PBEsol ΔSCF on HSE06 geometries gives a Ga atom (bonded to 4 O at 1.81 to 1.90 Å; 4.0 Å into the amorphous InGaZnO4 from the interface) in a stack of amorphous InGaZnO4 capped with amorphous Al2O3 (remark: atoms' shifts narrowly missed their lab check; one small model of the interface) a Ga 2p binding energy shift relative to the average inside the amorphous InGaZnO4 of 0.18 eV, an initial-state Ga 2p core-level shift with respect to the average line position inside the a-InGaZnO4 of 0.18 eV and a screening contribution to the Ga 2p binding energy shift relative to the average in the amorphous InGaZnO4 interior of 0.00 eV. r2SCAN on PBEsol geometries gives H atoms randomly occupying interstitial sites in ruthenium monoaluminide (space group Pm-3m) (2.8 per 100 lattice sites) an approximate percentage of the projected density of states at EF on Ru atoms of 100 %, an approximate percentage of the projected density of states at EF on Al atoms of 0.0 % and an approximate percentage of the projected density of states at EF on H atoms of 0.0 %. DFT (LDA) predicts that AlN, layered hexagonal, buckling suppressed by constraint, cation-site dopants Mg (16.7%) and Ti (16.7%) (stress-free, one quasi-random Al32Mg8Ti8N48 cell) (remark: not checked against measurements) has a relative energy with respect to the wurtzite phase of 32.4 meV per formula unit. DFT-r2SCAN gives scandium replacing cerium in ceria (cerium(IV) oxide) (remark: this charge state isn't settled) a Bader charge on Sc for defect charge state q = +3 of 2.13 e. DFT-r2SCAN gives P on the Si site at the (113) twin boundary in C54 TiSi2 (substituting for Si 2.7 Å from the boundary plane, one solute atom per 0.72 nm², with a the shortest axis and c the longest) (remark: not checked against measurements) a solute segregation energy, referenced to a substitutional site in bulk TiSi2 (negative values favour segregation) of -0.02 eV. RPBE//r2SCAN+rVV10 gives the reaction Zr* + F* + SiI4(g) → ZrI* + SiFI3(g) at a top Zr atom (originally bonded to 6 F) on β-ZrF4 (100) surface (1.54 nm² cell) (remark: not checked against measurements) a ligand uptake energy (negative = exothermic) of 0.10 eV. harmonic transition-state theory on rev-vdW-DF2 gives the reaction AlFI* → AlF* + I* on Al/Rh-terminated RhAl(110) (remark: this method missed its lab check on barriers; DFT didn't follow the whole path) a log10 of the backward rate constant in site⁻¹ s⁻¹ at 300 °C and unit coverages of 6.6. transition-state theory on optB88-vdW//r2SCAN+rVV10 (no better than guessing on published processes) predicts that the initial uptake of HfCl4 after the inhibitor trimethoxy(propyl)silane (100 Pa; a layer with a one-molecule gap in each cell wherever it stays) on clean Cu(111) vs. amorphous SiO2 with 4.1 OH/nm² (precursor at 10 Pa) (remark: r2SCAN+rVV10 missed its lab check on sticking probabilities; first steps on ideal surfaces, not a film's selectivity; one patch of a glass that a learned potential made; the limits are for a further step that takes 1 s or no time; the slab has a lower form; this approach missed its lab check on selectivity) has a lower estimate of log10 of the relative uptake rate, Cu(111) vs. SiO2, at T = 150 °C of -8.1, a lower estimate of log10 of the relative uptake rate, Cu(111) vs. SiO2, at T = 250 °C of -9.6, a lower estimate of log10 of the relative uptake rate, Cu(111) vs. SiO2, at T = 350 °C of -10.6, an upper limit of the common logarithm of the uptake rate on Cu(111) divided by that on SiO2, 150 °C of 0.0, an upper limit of the common logarithm of the uptake rate on Cu(111) divided by that on SiO2, 250 °C of 0.0 and an upper limit of the common logarithm of the uptake rate on Cu(111) divided by that on SiO2, 350 °C of 0.0. DFT-r2SCAN gives Cl on O's site next to interstitial H in α-Al2O3 (space group R-3c) (charge +2) a Bader charge on a single Al atom at 1.6 Å from the defect centre of 2.49 e, a Bader charge on a single O atom at 1.8 Å from the defect centre of -1.67 e, a partial charge q from Bader analysis of one O atom 2.0 Å away from the defect center, the lower in signed value of 2 types there of -1.66 e, a partial charge q from Bader analysis of one O atom 2.0 Å away from the defect center, the higher in signed value of 2 types there of -1.54 e, a Bader charge on a single O atom at 2.1 Å from the defect centre of -1.66 e and a Bader charge on a single O atom at 2.3 Å from the defect centre of -1.63 e. one-shot HSE06 on r2SCAN+rVV10 orbitals and geometries predicts that an unsupported 8-cation-layer Hf0.5Zr0.5O2 (112) slab cleaved from the tetragonal P42/nmc phase (indexed on a 3.6 × 3.6 × 5.2 Å cell, Hf and Zr in alternate planes, with 2 H2O taken up on each face per 37 Å² cell) (remark: this method missed its lab check; it may have no barrier to the lower form; sensitive to the arrangement of H; only metastable; the k-mesh can miss a band edge) has an IP (bulk VBM, average of both sides) of 7.84 eV. CCSD(T)//ωB97X-D3(BJ) predicts that the gas-phase dissociation [InH3]2 → InH3 + InH3 (remark: not checked against measurements) has a bond strength (BDE, 0 K) of 0.95 eV. r2SCAN+rVV10 gives trimethylsiloxy-functionalized α-cristobalite SiO2(101) (2.4 OSiMe3 and 2.4 OH per nm²) with adsorbed H2 (coverage 0.61 per nm², intact) (remark: one of several forms of this termination) a Q_Bader(adsorbate), net of 0.00 e and an adsorption-induced vacuum level shift of 0.00 eV. transition-state theory on r2SCAN+rVV10 gives the reaction [C5H7O2]* + Ru(tmm)(CO)3 → [C5H7O2]Ru(tmm)(CO)2* + CO (Ru(tmm)(CO)3 = tricarbonyl(trimethylenemethane)ruthenium) at a full inhibitor layer of acetylacetone (enol) (bound by Hacac → C5H7O2* + ½ H2; 2.5 per nm²) on clean (0001) surface of ruthenium (1.57 nm² cell, gas at 10 Pa) (remark: not checked against measurements; with estimated vibrations) a log10 of the first-order pre-exponential factor for reaction of the adsorbed species in s⁻¹ at 250 °C of 12.5 and a log10 of the first-order rate constant for reaction of the adsorbed species, in s⁻¹, at 250 °C of -2.8. transition-state theory on RPBE with r2SCAN+rVV10's prefactor gives an isolated Mo adatom at the A step of stepped Ir(111) (square microfacet) (remark: the same calculation in r2SCAN+rVV10 missed its lab check on barriers) a terrace diffusion hop rate per path at 25 °C of 1000 s⁻¹, a terrace diffusion hop rate per path at 100 °C of 84000 s⁻¹, a terrace diffusion hop rate per path at 250 °C of 1.3e+07 s⁻¹ and a terrace diffusion hop rate per path at 400 °C of 2.2e+08 s⁻¹. ωB97M-V//r2SCAN+rVV10 predicts that the reaction Ga(py)2* + 3 F* → Ga vacancy + GaF3(py)2(g) (py = pyridine) at a top Ga atom (originally bonded to 3 F and 2 O) on fluorinated β-Ga2O3(010), with 11.6 F per nm² (1.37 nm² cell) (remark: not checked against measurements; a state may be metastable; crowded by its periodic images; the surface is metastable, as it has a lower form) has an etch product desorption energy of 4.45 eV. PBE0-D3(BJ) gives gaseous GeHEt3 a total dipole moment of 0.58 D, a HOMO level of -7.57 eV, a calculated H-L gap of 7.39 eV, a ZPE of 536.3 kJ/mol, a S°(298 K) of 436 J/(mol K) and a strongest infrared absorption peak, harmonic wavenumber of 2076 cm⁻¹. LAK ΔSCF on r2SCAN geometries predicts that an O atom (of a hydroxyl; neighbours Zn at 2.13 Å (which has 4 O), In at 2.19 Å (6 O), In at 2.20 Å (6 O); H at 1.010 Å; 1.01 Å from the defect) at interstitial H (charge +1; as a hydroxyl; nearest metals Zn at 2.4 Å, Zn at 2.6 Å, In at 2.6 Å, In at 2.8 Å and In at 3.0 Å) in amorphous In-Zn-O with In:Zn = 1:1 (remark: a learned potential made the glass; without the cell's charged background, about 0.2 eV higher per unit of positive charge) has a ΔBE(O 1s) relative to the O mean in the defect-free film of 1.52 eV. ωB97M-V//PBE0-D3(BJ) predicts that the gas-phase reaction AlF3(NH2Me) → AlF3 + MeNH2 (remark: this method missed its lab check) has a bond dissociation enthalpy (BDE) at 298 K of 179.3 kJ/mol, a Gibbs free energy of reaction at 298 K and 1 bar of 135 kJ/mol, a Gibbs free energy of reaction at 500 K and 1 bar of 103 kJ/mol and a Gibbs free energy of reaction at 700 K and 1 bar of 73 kJ/mol. harmonic transition-state theory on rev-vdW-DF2 gives the splitting of surface-bound BH into boron and hydrogen adatoms on the (110) face of molybdenum precovered with 10.7 fluorine atoms per square nanometer (1.12 nm² cell) (remark: this method missed its lab check on clean surfaces' barriers; the layer has a lower arrangement that the search missed; the barrier may be too high, as the path starts above the reactants' lowest state) a log10 of the backward rate constant in site⁻¹ s⁻¹ at 300 °C and unit coverages of 9.0. dielectric-dependent range-separated hybrid r2SCAN gives hafnium interstitial embedded in the layer of an unsupported 1T-HfS2 monolayer (remark: a further charge may be stable) a lowest-energy charge state for a mid-gap Fermi level of 2 e, a largest stable q (signed) of 2 e and a most negative stable charge state of 0.00 e. DD-r2SCAN gives an antimony–chlorine defect pair (Sb_Si–Cl_i) in elemental silicon (net spin 1 μB at charge +1 and 0 μB at charge 0, in a metastable form at charge 0) (remark: one charge is never the lowest (negative U); the pair isn't bound at some charges; other motions may carry the capture; one vibration describes it poorly; such barriers missed their lab check, and real ones can be far lower) a Marcus barrier for hole capture in charge state 0 of 0.27 eV. r2SCAN + T-matrix and Boltzmann transport gives S on C's site in C (space group Fd-3m) (neutral, 1e20 defects/cm³) (remark: this method missed its lab check) a LTC at room temperature with the defect modelled solely by its mass difference ΔM of 944 W/mK and a κ_lat at room temperature with the defect modeled as a pure force-constant perturbation of 527 W/mK. r2SCAN ΔSCF gives a Ga atom (with a share of the trapped electrons; neighbours O at 1.89, 1.90 and 1.91 Å; nearest metal Zn at 2.56 Å; 1.7 Å from the defect) at an O vacancy (charge 0; the missing O was bonded to 1 In, 1 Ga and 1 Zn; nearest metals Ga at 1.7 Å, Zn at 1.8 Å, In at 2.4 Å, Zn at 3.2 Å and In at 3.4 Å) in amorphous InGaZnO4 (remark: not checked against measurements; a learned potential made the glass) a ΔBE(Ga 2p) relative to the Ga mean in the defect-free film of -0.94 eV. binary-encounter-Bethe (BEB) theory on Hartree-Fock orbitals with an ωB97M-V threshold gives gaseous MnBr(CO)4 (name: bromotetracarbonylmanganese) (remark: not checked against measurements; its ionization threshold is unsure; Hartree-Fock's electronic state may differ from DFT's) a peak electron-impact total ionization cross section (TICS) of 16.4 Å² and an electron impact energy at maximum σ_ion of 92 eV. LC-ωPBE-D3(BJ)/SMD//B3LYP-D4 predicts that the aqueous cleavage of the Si-B bond of Si(OH)3-BH3⁻ (a cluster model of boron-doped silicon) by HF (3 further explicit waters, etchant at 1 mol/L, direct path with no adduct) (remark: this method missed its lab check; the change with temperature is unreliable) has a log10 of the Eyring rate constant per bond (s⁻¹) at 80 °C and 1 M etchant of 0.3. r2SCAN-D4//ωB97X-D3(BJ) gives the gas-phase dissociative electron attachment e⁻ + Zr(MeCp)2(OMe) → Zr(MeCp)2⁻ + OCH3 (remark: not checked against measurements) an Eth (thermochemical, 0 K) of 4.12 eV. DFT-HSE06 gives Zn_Ge in a puckered GeSe single layer without substrate (remark: a lower bound, as the guest's own compounds aren't counted; not checked against measurements) a formation energy of the neutral defect (Ge-rich, Zn from hcp Zn) of -0.75 eV and a formation energy of the neutral defect (Se-rich, Zn from hcp Zn) of -1.11 eV. r2SCAN+rVV10 predicts that single In atom on a freestanding h-BN sheet, one layer thick, with one B atom removed (where it lands) has a net Bader charge of In of 1.59 e, an In magnetic moment (Hirshfeld) of 0.00 μB, a total magnetisation of 0 μB and a nearest-neighbor In–N distance of 1.98 Å. r2SCAN + harmonic transition-state theory gives a three-coordinate Si site (bonded to 2 Si and 1 O) close to the interface in the Si(001)/nitrided SiO2 IL/HfO2 stack (0.4 Å into the Si from interface 1, the upper (001) face of Si against SiO2, total charge 0, reaction: Si• + H2 → Si-H + H) (remark: one path at one site in one model; the released atom ends up bonded, not free; only H's modes are counted; no tunnelling; the same calculation in HSE06 missed its lab check) a forward kinetic isotope effect, kH/kD, at 125 °C of 4.7 and a forward kinetic isotope effect, kH/kD, at 400 °C of 2.8. HSE06 on r2SCAN geometries gives an O atom (bonded to 4 In at 2.23 to 2.26 Å) in amorphous In2O3 (defect-free, quenched sample 4) (remark: such values missed their lab check; a learned potential made the glass) an oxygen-17 quadrupolar coupling C_Q of -2.11 MHz. DFT-r2SCAN predicts that the C11b MoSi2(110) / 7.1 Cl atoms per nm² / C11b MoSi2(110) junction (listed from the bottom up, close-packed rows parallel) (remark: an idealized interface) has a chlorine net Bader charge per unit area of -4.8 e/nm². DFT-r2SCAN predicts that an O atom (bonded to 2 In and 2 Zn; 3.71 Å from the defect) at interstitial H (charge +1; as a hydroxyl; nearest metals Zn at 2.3 Å, In at 2.4 Å, In at 2.5 Å, Zn at 2.6 Å and In at 3.0 Å) in a-InGaZnO (In:Ga:Zn = 5:1:6) (remark: such values missed their lab check; a learned potential made the glass) has an oxygen-17 quadrupolar coupling C_Q of 1.46 MHz and an electric-field-gradient (EFG) asymmetry η of 0.10.